{"compound": "Nd5 S2 Se2", "space_group": "R-3m", "method": "DFT-r2SCAN", "bulk modulus B [GPa]": 68}
{"compound": "MnIr3 intermetallic", "space_group": "P63/mmc", "method": "DFT-r2SCAN", "bulk modulus B [GPa]": 281}
{"compound": "lanthanum antimonide (La5Sb3)", "space_group": "P63/mcm", "method": "DFT-r2SCAN", "bulk modulus B [GPa]": 55}
{"compound": "BaRh2B2", "space_group": "I4/mmm", "method": "DFT-r2SCAN", "bulk modulus B [GPa]": 98}
{"compound": "sodium gadolinium iodide (Na3GdI6)", "space_group": "C2", "method": "DFT-r2SCAN", "bulk modulus B [GPa]": 10}
{"compound": "ZrVSi", "space_group": "P4/nmm", "method": "DFT-r2SCAN", "bulk modulus B [GPa]": 153}
{"compound": "layered perovskite SRO214", "method": "DFT-r2SCAN", "bulk modulus B [GPa]": 147}
{"compound": "sodium aluminum antimonide (Na7Al2Sb5)", "space_group": "P21/m", "method": "r2SCAN+rVV10", "bulk modulus B [GPa]": 30}
{"compound": "niobium gallium silicide (Nb3GaSi)", "space_group": "Pmc21", "method": "DFT-r2SCAN", "bulk modulus B [GPa]": 190}
{"compound": "thallium(I) orthoborate (Tl3BO3)", "space_group": "P63/m", "method": "DFT-r2SCAN", "bulk modulus B [GPa]": 26}
{"compound": "Y3Sc intermetallic", "space_group": "P63/mmc", "method": "DFT-r2SCAN", "bulk modulus B [GPa]": 44}
{"compound": "Ca6Hg5Tl intermetallic", "space_group": "Immm", "method": "r2SCAN+rVV10", "bulk modulus B [GPa]": 44}
{"compound": "Mg3Al4Hf(HPO4)4(PO4)4·8H2O", "space_group": "P1", "method": "DFT-r2SCAN", "bulk modulus B [GPa]": 43}
{"compound": "Cr1 N24 Si17", "space_group": "Pm", "method": "DFT-r2SCAN", "bulk modulus B [GPa]": 248}
{"compound": "Fe1 La1 O6 Te1", "space_group": "P312", "method": "r2SCAN+U", "bulk modulus B [GPa]": 141}
{"compound": "Ni3Sn4 intermetallic", "space_group": "C2/m", "method": "r2SCAN+rVV10", "bulk modulus B [GPa]": 118}
{"compound": "lithium aluminum diselenide (LiAlSe2)", "space_group": "Pna21", "method": "r2SCAN+rVV10", "bulk modulus B [GPa]": 42}
{"compound": "ScSbO4", "space_group": "Cmmm", "method": "DFT-r2SCAN", "bulk modulus B [GPa]": 193}
{"compound": "palladium fluoride (Pd2F5)", "space_group": "P-1", "method": "DFT-r2SCAN", "bulk modulus B [GPa]": 61}
{"compound": "bismuth cadmium telluride (Bi4CdTe7)", "space_group": "P-3m1", "method": "r2SCAN+D4", "bulk modulus B [GPa]": 29}
{"compound": "Fe53Ni", "space_group": "R32", "method": "DFT-r2SCAN", "bulk modulus B [GPa]": 164}
{"compound": "InTi7N8", "space_group": "Fm-3m", "method": "DFT-r2SCAN", "bulk modulus B [GPa]": 277}
{"compound": "Bi2 Pb3 Po2 S4", "space_group": "R-3m", "method": "r2SCAN+rVV10", "bulk modulus B [GPa]": 42}
{"compound": "iron gallium oxide (Fe11Ga13O32)", "space_group": "P-1", "method": "r2SCAN+U", "bulk modulus B [GPa]": 199}
{"compound": "lanthanum tin oxide (La10Sn4O3)", "space_group": "I4/mmm", "method": "DFT-r2SCAN", "bulk modulus B [GPa]": 68}
{"compound": "lanthanum zinc germanide (LaZn3Ge)", "space_group": "Cmcm", "method": "r2SCAN+rVV10", "bulk modulus B [GPa]": 86}
{"compound": "Ti3GeO", "space_group": "Cmcm", "method": "DFT-r2SCAN", "bulk modulus B [GPa]": 176}
{"compound": "As2 Co7 O12", "space_group": "Imma", "method": "r2SCAN+U", "bulk modulus B [GPa]": 163}
{"compound": "Cd4 S1 Se3", "space_group": "P-43m", "method": "r2SCAN+rVV10", "bulk modulus B [GPa]": 56}
{"compound": "Sr3Pd2Bi3 intermetallic", "space_group": "Cmcm", "method": "DFT-r2SCAN", "bulk modulus B [GPa]": 50}
{"compound": "Fe3Ir2 intermetallic", "space_group": "C2/m", "method": "DFT-r2SCAN", "bulk modulus B [GPa]": 223}
{"compound": "TaMn3", "space_group": "P3m1", "method": "DFT-PBEsol", "bulk modulus B [GPa]": 261}